Simulation summary

formula & space group & theory & result \\
\hline
C4H7NO5 & P212121, No. 19 & r2SCAN+rVV10 & EFG tensor eigenvalue Vzz for N -5.63 ×10²¹ V/m²; (Vxx − Vyy)/Vzz at the N site 0.24; magnitude of CQ(N) 2.78 MHz; highest nuclear quadrupole resonance frequency of nitrogen 2.25 MHz \\
MnIn2I4 & P21/m & r2SCAN+U+rVV10 & EFG tensor eigenvalue Vzz for Mn 1.32 ×10²¹ V/m²; (Vxx − Vyy)/Vzz at the Mn site 0.14; magnitude of CQ(Mn) 10.5 MHz; highest nuclear quadrupole resonance frequency of manganese 3.14 MHz \\
intermetallic Ta6RhIr & Pm-3, No. 200 & r2SCAN & EFG tensor eigenvalue Vzz for Ta 16.1 ×10²¹ V/m²; (Vxx − Vyy)/Vzz at the Ta site 0.19; magnitude of CQ(Ta) 1237 MHz; highest nuclear quadrupole resonance frequency of tantalum 264 MHz; EFG tensor eigenvalue Vzz for Rh 0.00 ×10²¹ V/m²; EFG tensor eigenvalue Vzz for Ir 0.00 ×10²¹ V/m² \\
RbPdTeO6 & P312, No. 149 & r2SCAN & EFG tensor eigenvalue Vzz for O -10.7 ×10²¹ V/m²; (Vxx − Vyy)/Vzz at the O site 0.86; magnitude of CQ(O) 6.61 MHz; highest nuclear quadrupole resonance frequency of oxygen 1.79 MHz \\
SrBiO(BO3) & P21/c, No. 14 & r2SCAN & EFG tensor eigenvalue Vzz for Sr 8.21 ×10²¹ V/m²; (Vxx − Vyy)/Vzz at the Sr site 0.83; magnitude of CQ(Sr) 60.5 MHz; highest nuclear quadrupole resonance frequency of strontium 9.50 MHz; EFG tensor eigenvalue Vzz for Bi -58.4 ×10²¹ V/m²; (Vxx − Vyy)/Vzz at the Bi site 0.26 \\
vanadium telluride (VTe3) & P21/m, No. 11 & r2SCAN+rVV10 & EFG tensor eigenvalue Vzz for V -2.46 ×10²¹ V/m²; (Vxx − Vyy)/Vzz at the V site 0.12; magnitude of CQ(V) 3.09 MHz; highest nuclear quadrupole resonance frequency of vanadium 0.661 MHz \\
Ra2Cu3O4Cl2 & I4/mmm, No. 139 & r2SCAN+U & EFG tensor eigenvalue Vzz for Ra -10.8 ×10²¹ V/m²; (Vxx − Vyy)/Vzz at the Ra site 0.01; EFG tensor eigenvalue Vzz for O 8.79 ×10²¹ V/m²; (Vxx − Vyy)/Vzz at the O site 0.52; magnitude of CQ(O) 5.44 MHz; highest nuclear quadrupole resonance frequency of oxygen 1.56 MHz \\
copper indium chromium sulfide (Cu3InCr8S16) & R3m, No. 160 & r2SCAN & EFG tensor eigenvalue Vzz for In -0.16 ×10²¹ V/m²; (Vxx − Vyy)/Vzz at the In site 0.00; magnitude of CQ(In) 2.99 MHz; highest nuclear quadrupole resonance frequency of indium 0.499 MHz \\
ordered Sn0.5Ge0.25Si0.25 & I-42d, No. 122 & r2SCAN & EFG tensor eigenvalue Vzz for Si 0.013 ×10²¹ V/m²; (Vxx − Vyy)/Vzz at the Si site 0.00 \\
barium manganese titanium oxide (Ba3MnTi2O9) & P-3m1, No. 164 & r2SCAN+U & EFG tensor eigenvalue Vzz for Mn 0.04 ×10²¹ V/m²; (Vxx − Vyy)/Vzz at the Mn site 0.64; magnitude of CQ(Mn) 0.321 MHz; highest nuclear quadrupole resonance frequency of manganese 0.090 MHz; EFG tensor eigenvalue Vzz for Ti -0.04 ×10²¹ V/m²; (Vxx − Vyy)/Vzz at the Ti site 0.04 \\
intermetallic K4MgZnSn2 & C2/m, No. 12 & r2SCAN & EFG tensor eigenvalue Vzz for Sn 2.04 ×10²¹ V/m²; (Vxx − Vyy)/Vzz at the Sn site 0.06 \\
cubic ReO3 & Pm-3m & r2SCAN & EFG tensor eigenvalue Vzz for Re 0.00 ×10²¹ V/m²; EFG tensor eigenvalue Vzz for O 4.80 ×10²¹ V/m²; (Vxx − Vyy)/Vzz at the O site 0.00; magnitude of CQ(O) 2.97 MHz; highest nuclear quadrupole resonance frequency of oxygen 0.892 MHz \\
Sc5Ge2Te2 & Cmce, No. 64 & r2SCAN & EFG tensor eigenvalue Vzz for Ge 5.31 ×10²¹ V/m²; (Vxx − Vyy)/Vzz at the Ge site 0.11; magnitude of CQ(Ge) 25.2 MHz; highest nuclear quadrupole resonance frequency of germanium 4.19 MHz; EFG tensor eigenvalue Vzz for Te -2.72 ×10²¹ V/m²; (Vxx − Vyy)/Vzz at the Te site 0.42 \\
copper titanium nitride (CuTi6N4) & Cmcm, No. 63 & r2SCAN & EFG tensor eigenvalue Vzz for Cu -2.16 ×10²¹ V/m²; (Vxx − Vyy)/Vzz at the Cu site 0.67; magnitude of CQ(Cu) 11.5 MHz; highest nuclear quadrupole resonance frequency of copper 6.17 MHz \\
Ag5SF2 & Cm, No. 8 & r2SCAN & EFG tensor eigenvalue Vzz for S -3.81 ×10²¹ V/m²; (Vxx − Vyy)/Vzz at the S site 0.18; magnitude of CQ(S) 6.39 MHz; highest nuclear quadrupole resonance frequency of sulfur 3.21 MHz \\
barium tin telluride (BaSn4Te5) & Immm, No. 71 & r2SCAN+rVV10 & EFG tensor eigenvalue Vzz for Ba -8.89 ×10²¹ V/m²; (Vxx − Vyy)/Vzz at the Ba site 0.42; magnitude of CQ(Ba) 50.7 MHz; highest nuclear quadrupole resonance frequency of barium 26.1 MHz \\